Computed values

(2×2) phase of fcc-site O on Ir(111) at 1/4 ML coverage, C atom (bonded to 3 H and N; C-N 1.45 Å; one of 4 alike) of intact adsorbed HfCp(NMe2)3, coverage 0.98 × 10¹⁴ cm⁻² by r2SCAN on r2SCAN+rVV10 geometries -> Bader charge of C (ground state) 0.40 e, range of the initial-state C 1s shifts over the like atoms (highest less lowest) 0.29 eV
free-standing (100) film of 5 cation layers cut from body-centred tetragonal (P42/mnm) ZnO, indices based on a 5.5 × 5.5 × 3.3 Å unit cell, bare surfaces by one-shot HSE06 on r2SCAN+rVV10 orbitals and geometries (remark: not checked against measurements; the k-mesh can miss a band edge) -> ionisation energy (mean of both faces) 6.93 eV, electron affinity (mean of both faces) 4.25 eV, computed band gap (counting any surface states) 2.67 eV
gaseous PO2Br⁺, doublet, cation of: bromodioxophosphorus by ωB97X-D3(BJ) -> harmonic wavenumber (mode 1 of 6 in ascending order) 110 cm-1, harmonic wavenumber (mode 2 of 6 in ascending order) 258 cm-1, harmonic wavenumber (mode 3 of 6 in ascending order) 329 cm-1, harmonic wavenumber (mode 4 of 6 in ascending order) 454 cm-1, harmonic wavenumber (mode 5 of 6 in ascending order) 897 cm-1, harmonic wavenumber (mode 6 of 6 in ascending order) 1460 cm-1
amorphous Al₂O₃ with a surface OH density of 7.2 nm⁻², surface O atom (bonded to H and 2 Al; donating an H bond to O; 2.5 Å below the adsorbate-free surface's top heavy atom) beside reacted SiHCl3 (split into Cl2H2OSi (with OH from the slab, with no bond to the surface) and Cl (on Al)), coverage 0.90 × 10¹⁴ cm⁻² by PBEsol ΔSCF on r2SCAN+rVV10 geometries (remark: its lab check passed, but had no case like this; one small patch, and a learned potential made the glass; the surface is metastable, as it has a lower form; other products may be lower) -> core-level O 1s binding energy (from the vacuum level of the adsorbate-free surface, calibrated to one measured line) 537.71 eV, core-level O 1s binding-energy shift (relative to the substrate's own line) 1.67 eV
Zn(C2H5)(acac) adsorbed on Cu(111), acac: acetylacetonate by detailed balance with unit sticking on optB88-vdW//rev-vdW-DF2 (remark: the same calculation in rev-vdW-DF2 missed its lab check on binding energies) -> log10 of the desorption rate constant in s⁻¹ (200 °C) 3.8, log10 of the desorption rate constant in s⁻¹ (300 °C) 6.2, log10 of the desorption rate constant in s⁻¹ (400 °C) 7.9
Hf₀.₅Zr₀.₅O₂ (polar orthorhombic Pca2₁) doped with La on 6.25% of the cation sublattice and charge-balanced by vacancies on 1.56% of O sites, film orientation (111), biaxial strain +3%, one Hf₁₅Zr₁₅La₂O₆₃ SQS, switching path: uniform, via Pbcm, oxygen through the cation planes by r2SCAN+rVV10 (remark: this method missed its lab check; real films switch at far lower fields) -> intrinsic coercive field from the path's steepest slope (forward) 17.9 MV/cm, intrinsic coercive field from the path's steepest slope (backward) 16.3 MV/cm
the reaction Ti(C6H6)2(g) + 2 SiH3CH3(g) → TiSi2(s) + 7/3 C6H6(g) + 5 H2(g) by ωB97M(2) with measured sublimation enthalpies and rev-vdW-DF2's formation energy of the solid (remark: the same calculation in ωB97M-V missed its lab check) -> reaction enthalpy at 298 K -0.54 eV
rutile TiO₂ supercell (8 formula units) with 1 Ge substituting for Ti, commensurately strained (110) thin film on RuO₂, film space group Cm, ideal rutile frame with b ≥ a by LDA (remark: not checked against measurements; for one orientation of the dopants) -> lattice constant a 4.446 Å, lattice constant b 4.446 Å, lattice constant c 3.077 Å, volume per formula unit 30.41 Å³, largest deviation of a cell angle from 90° 0.5 degrees
a-In–Ga–Zn–O with cation ratio In:Ga:Zn = 1:2:1, O atom (neighbours Ga at 1.84 Å (which has 5 O), Ga at 1.85 Å (4 O), Zn at 2.16 Å (5 O), Zn at 2.44 Å (5 O)), melt-quench model no. 1, without defects by LAK ΔSCF on r2SCAN geometries (remark: not checked against measurements; a learned potential made the glass) -> core-level O 1s binding-energy shift (relative to its element's mean in the defect-free film) -0.13 eV
a-In–Ga–Zn–O with cation ratio In:Ga:Zn = 2:1:2, In atom (bonded to 5 O; 3.57 Å from the defect) at an O vacancy holding one H (charge +1; as H on metal; the missing O was bonded to 3 In and 1 Ga; nearest metals Ga at 1.9 Å, In at 2.2 Å, In at 2.4 Å, In at 2.5 Å and Ga at 3.4 Å) by LAK on r2SCAN geometries (remark: such values missed their lab check, which had only other elements; a learned potential made the glass) -> quadrupole coupling C_Q of ¹¹⁵In -182 MHz
Sc-doped wurtzite GaN with Sc on 25% of cation sites, film orientation (0001), -1% biaxial strain, Ga₃₆Sc₁₂N₄₈ simulation cell, one quasi-random structure by r2SCAN+rVV10 (remark: this method missed its lab check) -> optical permittivity perpendicular to c 5.63, optical permittivity along c 5.82
a-InGaZnO_x (In:Ga:Zn = 1:4:1) by r²SCAN (remark: a learned potential made the glass) -> share of In atoms with coordination number 4 5 %, share of In atoms with coordination number 5 49 %, share of In atoms with coordination number 6 45 %, share of In atoms with coordination number 7 1 %